HfS₂/SbI₃ vdW heterojunction
functional: r2SCAN+rVV10 with HSE06 band edges
remark: this method failed a lab check: barrier for holes
hole barrier from the lower sheet into the upper: 0.414 eV

Fm3̄m CaTe(100) on top of P4mm BaTiO₃(100)
functional: r2SCAN+rVV10
work of separation: 0.66 J/m²
shortest distance across: 2.39 Å
interface dipole: 0.33 eV

I41md TaP(001) on R-3 MgPdF6(11-20)
functional: r2SCAN+rVV10
shortest distance across: 1.89 Å
interface dipole: -3.23 eV

Im3̄m Mo(111) on top of Pnma YCuS₂(001)
functional: r2SCAN+rVV10
remark: this method failed a lab check: work of separation
work of separation: 1.42 J/m²